Computed values

La on Zr's site next to Sc on Zr's site in monoclinic ZrO2 [P21/c] was studied in HSE06 (remark: the host may rearrange around La_Zr–Sc_Zr(+1); a lower state of La_Zr–Sc_Zr(+1) may be missing; shallow levels aren't counted), where its highest stable charge equals 1 e. A complex of an interstitial N atom and a P-on-Si substitution in 4H-SiC was studied in HSE06 (remark: shallow levels aren't counted), where its highest stable charge equals 2 e and its lowest stable charge equals 0 e. Within HSE06, a Mo-on-In substitution in bixbyite In₂O₃ (remark: shallow levels aren't counted) is found to have a highest stable charge of 3 e and a lowest stable charge of 1 e. Within HSE06, a complex of an Y-on-Hf substitution and a Sr-on-Hf substitution in ferroelectric orthorhombic HfO₂ (remark: the host may rearrange around Sr_Hf–Y_Hf(+2); shallow levels aren't counted) is found to have a highest stable charge of 2 e.